MS-PBEl run on Ca2AgIn5 in I4/mmm, neutral In interstitial, 32-atom cell, from the pure elements (remark: doubtful: it includes the strain energy of another functional's geometry) finished: defect formation energy = -0.6 eV